Calculations on tetragonal ZnF₂ with GGA-PBEsol yield a density of 4.931 g/cm³, a mean distance to the nearest neighbour of 2.027 Å, a lattice constant a of 4.718 Å, a lattice constant c of 3.128 Å and a mean distance from the Zn site to its 6 nearest neighbours of 2.035 Å. Experiment gives it a density of 4.9 g/cm³ (tetragonal) and a = 4.72, c = 3.14 Å (rutile).

Calculations on MnCoLuO₄ in #160 with PET-OMat-S (machine-learned potential) yield a volume of 12.4 Å³/atom.

With PBE+U, we obtain for Ni3B2MnO8 in Pmc21 a net magnetic moment of 0.64 μB/atom.

With GGA-PBEsol, we obtain for rock-salt LiCl in Fm-3m (-1% biaxial strain in the (001) plane) a lowest optical phonon at the zone centre (negative if imaginary) of 186.3 cm⁻¹, a mean electronic relative permittivity of 3.087, a long-wavelength refractive index (mean over directions) of 1.757 and a birefringence (extraordinary less ordinary index) of 0.003. In experiments on unstrained LiCl (NaCl structure, Fm-3m), the electronic permittivity is 2.75 (290 K). In experiments on unstrained LiCl (rocksalt, Fm-3m), the refractive index is 1.66 (single crystal).

With PET-OMat-S (machine-learned potential), we obtain for wurtzite InSb (+0.8% uniaxial strain along [1-100]) a lowest optical phonon at the zone centre (negative if imaginary) of 30.20 cm⁻¹.

With GGA-PBEsol, we obtain for SnSrLi₂S₄ in #121 (at 2 GPa) a static dielectric constant of 10.3.

With PET-OMat-S (machine-learned potential), we obtain for B1 PbS (-1% biaxial strain in the (001) plane) an energy relative to the unstrained cell of 2.335 meV/atom and a mean in-plane stress, positive in tension of -1.430 GPa.

Calculations on a 2D form of Sb₂S₃ with HSE06@PBE yield an ionization energy of 6.21 eV.

With r²SCAN, we obtain for AlIn₂Sb₂As in #156 (+2.4% biaxial strain in the (0001) plane) an energy relative to the unstrained cell of 11.62 meV/atom and a mean in-plane stress, positive in tension of 2.419 GPa.

With r2SCAN+rVV10, we obtain for CoFe₆Mn in #123 (P4/mmm order with 100% unlike pairs) a calculated band gap of 0.00 eV.

Calculations on fcc Cu with GFN1-xTB (tight binding) yield a longitudinal speed of sound in a polycrystal of 3.565 km/s, a transverse speed of sound in a polycrystal of 1.535 km/s and an elastic Debye temperature of 214.4 K. In experiments on it, the longitudinal speed of sound is 4700 m/s (mean value), the transverse speed of sound is 2.27 km/s (approximate) and the Debye temperature is 315 K (fcc, mean value).

With GGA-PBEsol, we obtain for Ta₂ScYO₈ in #3 (+1.5% biaxial strain in the (001) plane, other dimensions held) (remark: doubtful) a mean electron effective mass of 2.62 m_e.

With Tersoff (force field), we obtain for ordered Ge₀.₃₇₅Si₀.₆₂₅ in #25 (+3% biaxial strain in the (001) plane) (remark: without LO-TO splitting) a highest zone-center phonon frequency of 487 cm-1.

Calculations on fcc Hf with GGA-PBEsol yield an elastic constant C44 of 66.35 GPa.

Calculations on Al₆NP₂As₃ in #156 with LDA yield a volume of 19.3 Å³/atom.

Calculations on B₄N₃P in #8 (-1.5% biaxial strain in the (001) plane) with GGA-PBEsol yield a static dielectric constant of 9.0.